DFT results

We ran DD-PBE0 on HSE06 geometries on a Ru interstitial defect (Ru_i) in Si (charge +1, spin 1/2, about D2d symmetry, nucleus: Si with 4 Si at 2.33 to 2.40 Å and 1 Ru at 2.44 Å, 2.44 Å from the atom with the most spin, mean of 4 alike) (remark: the isotropic part lacks core polarization) and found that its ²⁹Si isotropic hyperfine coupling constant is -6.38 MHz and its A_dip(²⁹Si) (A∥ = A_iso + 2A_dip) is -8.49 MHz.